{"formula": "LaPd4Sn2", "sg": "P4_2/mnm", "xc": "HSE06", "electronic density of states near the Fermi level (within about 0.4 eV) [states/eV per atom]": 0.451}
{"formula": "AgInScY", "sg": "F-43m", "case": "neutral yttrium-on-indium antisite (YIn), 32 atoms per supercell", "xc": "r2SCAN", "electronic density of states near the Fermi level (within about 0.4 eV) [states/eV per atom]": 0.892}
{"formula": "Co2Ge2VW", "sg": "Pmn2_1", "xc": "r2SCAN", "electronic density of states near the Fermi level (within about 0.4 eV) [states/eV per atom]": 0.688, "excess enthalpy over a mechanical mixture of Pnma VCoGe and Pnma WCoGe [meV atom⁻¹]": -7.696}
{"formula": "Ru11Rh3", "sg": "P3m1", "case": "Cu substituting for Rh (site 2 of 3), 11.1% Cu", "xc": "r2SCAN", "cell parameter a [angstrom]": 2.701, "lattice parameter c [angstrom]": 29.92, "mean dopant-site bond length (CN = 12) [angstrom]": 2.677, "relative variation of the volume per atom [%]": -0.292}
{"formula": "high-pressure clinoenstatite (MgSiO3)", "sg": "C2/c", "case": "Ga substituting for Mg (site 1 of 2), 1 in 12", "xc": "r²SCAN-L", "remark": "doubtful: it includes the strain energy of another functional's geometry", "substitution energy E_sub [eV]": 5.1}
{"formula": "C5Hf2Nb2V", "sg": "R-3m", "xc": "r2SCAN", "cell parameter a [angstrom]": 3.185, "lattice parameter c [angstrom]": 38.44}
{"formula": "Al6Rh5Ru(001) slab", "sg": "Immm", "case": "t_film = 18.9 Å", "xc": "HSE06", "calculated E_g [eV]": 0.0}
{"formula": "Au5Ba(10-10) slab", "sg": "P6/mmm", "case": "t_film = 16.0 Å", "xc": "r²SCAN+rVV10", "workfunction [eV]": 4.5}
{"formula": "Ge3Pd6Sr2", "sg": "P31m", "case": "potassium substituting for strontium (KSr), 1 of 6 replaced", "xc": "OFR2", "remark": "doubtful: it includes the strain energy of another functional's geometry", "substitution energy E_sub [eV]": 2.1}
{"formula": "GaPt2SbTi2(110) slab", "sg": "I-42d", "case": "t_film = 6.4 Å", "xc": "PBEsol", "workfunction [eV]": 4.3}
{"formula": "Mo6Nb5Ta", "sg": "Immm", "xc": "r2SCAN", "cell parameter a [angstrom]": 4.550, "length of lattice vector b [angstrom]": 6.433, "lattice parameter c [angstrom]": 13.66, "volumetric mass density [g/cm3]": 10.14, "average nearest-neighbor distance [angstrom]": 2.784, "smallest interatomic separation [angstrom]": 2.781}
{"formula": "kotulskite (palladium monotelluride)", "case": "(11-20) slab, t_film = 10.4 Å", "xc": "vdW-DF3-opt1", "workfunction [eV]": 4.9}
{"formula": "Pt2Si2Zn", "sg": "C2/m", "xc": "PBEsol", "smallest interatomic separation [angstrom]": 2.376}
{"formula": "Au3Mg5(100) slab", "sg": "I4/mcm", "case": "t_film = 10.6 Å", "xc": "TASK", "electronic density of states near the Fermi level (within about 0.2 eV) [states/eV per atom]": 0.349}
{"formula": "Ag2Al7Y3", "sg": "C2/m", "xc": "LDA", "electronic density of states near the Fermi level (within about 0.4 eV) [states/eV per atom]": 0.371}
{"formula": "WRuCu2", "sg": "P4/mmm", "xc": "MACE-MPA-0 (machine-learned potential)", "atomic volume [Å³/atom]": 13}
{"formula": "Mg3Y3PtGa2", "sg": "P31m", "xc": "r2SCAN", "cell parameter a [angstrom]": 7.319, "lattice parameter c [angstrom]": 4.294}
{"formula": "β-KP2SbSe6", "case": "strontium substituting for potassium (SrK), 1 of 4 replaced", "xc": "PBE0", "remark": "doubtful", "calculated max. energy gap near E_F [eV]": 1.558}
{"formula": "AsGa3In4P6", "sg": "Cm", "case": "neutral indium vacancy (VIn) (site 2 of 4), 42-atom simulation cell, with respect to the elemental phases", "xc": "PET-OMat-S (machine-learned potential)", "defect formation energy [eV]": 2.5}
{"formula": "InNTi2", "sg": "R3m", "case": "oxygen substituting for nitrogen (ON), 1 of 7 replaced", "xc": "PBEsol", "remark": "doubtful: the average over energy may be far from the value at the Fermi level itself, and can even change the other way", "electronic density of states near the Fermi level (within about 0.4 eV) [states/eV per atom]": 0.530}
{"formula": "AgPdY2", "sg": "Fm-3m", "xc": "HISS", "electronic density of states near the Fermi level (within about 0.4 eV) [states/eV per atom]": 0.547}
{"formula": "As5GaIn5Sb", "sg": "Cm", "case": "tellurium substituting for arsenic (TeAs) (site 1 of 5), 1 of 15 replaced", "xc": "optB88-vdW", "remark": "doubtful: it includes the strain energy of another functional's geometry", "substitution energy E_sub [eV]": 0.1}
{"formula": "AlAs3In4N2", "sg": "R3m", "xc": "PET-OMat-S (machine-learned potential)", "bulk modulus [GPa]": 66}
{"formula": "AuCuSr2(100) slab", "sg": "P2_1/m", "case": "t_film = 11.5 Å", "xc": "SOGGA", "remark": "doubtful: it includes the strain energy of another functional's geometry", "surface energy per unit area [J/m^2]": 0.6}